formula; case; theory; remark; ⟨d⟩ of the stretching bonds [Å]; axial component of the bond's Cartesian interatomic force constant [eV/Å²]
low-cristobalite SiO2(101) (single-silanol coverage: 4.9 nm⁻²); "band of the Si-O stretch of OH bonded to Hf and Si (mixed with the motion of the slab's own bonds; one mode per cell) at the reacting site after the step O-H* + HfBr4 → O-HfBr3* + HBr, 1.6 nm² supercell"; r²SCAN+rVV10; the product may have lower forms; 1.677; 18.4